r²SCAN+rVV10 predicts that Ge2Te3 (C2) has a shear modulus of 9 GPa and a Young's modulus of 23 GPa. HSE06 with spin-orbit coupling where it matters, averaged at 300 K predicts that TiSn3O6 (R3) has a mean hole mass in HSE06 of 0.51 mₑ. r2SCAN predicts that Re3TcRu2B9 (P3m1) has a shear modulus of 239 GPa and a Young's modulus of 580 GPa. r2SCAN gives Zn5Ga12O2N14 (Imm2) (temperature: 300) a share of the heat-carrying phonons' scattering that is by four-phonon collisions at 300 K by the Boltzmann equation in r2SCAN of 5.2 % and a free path beyond which half of the heat is carried at 300 K by the Boltzmann equation in r2SCAN of 256.4 nm. HSE06 with spin-orbit coupling gives BiCuTeSe (R3m) a separation of the Weyl points nearest the Fermi level by HSE06 of 0.00 Å⁻¹ and a log10 of the conduction electrons per cm³ at 300 K by HSE06 of 17.9. r2SCAN predicts that ordered Hf0.5Zr0.5 (P-6m2) has a net moment of 0.00 μB per atom. Boltzmann equation in r²SCAN+U gives CuAuO2 (P21/c) (temperature: 300) a mean lattice thermal conductivity at 300 K by the Boltzmann equation in r2SCAN+U of 11.55 W/(m K), a lattice thermal conductivity in its worst direction at 300 K by the Boltzmann equation in r2SCAN+U of 9.34 W/(m K), a ratio of the best direction's lattice thermal conductivity to the worst's at 300 K by the Boltzmann equation in r2SCAN+U of 1.60, a mean width of the phonons, as a share of their frequency, at 300 K by the Boltzmann equation in r2SCAN+U of 0.97 % and a share of the lattice thermal conductivity that is tunnelling between modes at 300 K by the Boltzmann equation in r2SCAN+U of 1.33 %. derived from AMSET without the carriers' screening of phonons (r²SCAN's bands fitted to HSE06's, with spin-orbit coupling), and from the phonons' Boltzmann equation (r²SCAN+rVV10) predicts that HgP2 (Pna21) (temperature: 300) has a peak figure of merit with holes at 600 K for the lattice scaled from 300 K of 0.9. PBE0 gives sphene (CaTiSiO5) (C2/c) a calculated least direct gap of 5.60 eV, a density of 3.54 g/cm³ and an energy above competing phases of -17 meV/atom. In the lab, it shows a density of 3.523 g/cm³ (sphene, 298 K, X-ray diffraction). r²SCAN+rVV10 gives KSbTe2 (R-3m) a net moment of 0.00 μB per atom. r2SCAN gives ZrSnO4 (I41md) a volume of 12.5 Å³ per atom. Boltzmann equation in PET-MAD, on a structure that the potential relaxed and DFT didn't predicts that NaCuO2 (Cmcm) (temperature: 300) has a share of the lattice thermal conductivity that is tunnelling between modes at 300 K by the Boltzmann equation in a learned potential of 4.42 %, a share of the heat-carrying phonons' scattering that is by four-phonon collisions at 300 K by the Boltzmann equation in a learned potential of 15.4 %, a free path beyond which half of the heat is carried at 300 K by the Boltzmann equation in a learned potential of 10.0 nm, a lattice thermal conductivity along a at 300 K by the Boltzmann equation in a learned potential of 3.96 W/(m K), a lattice thermal conductivity along b at 300 K by the Boltzmann equation in a learned potential of 4.49 W/(m K) and a lattice thermal conductivity along c at 300 K by the Boltzmann equation in a learned potential of 18.37 W/(m K).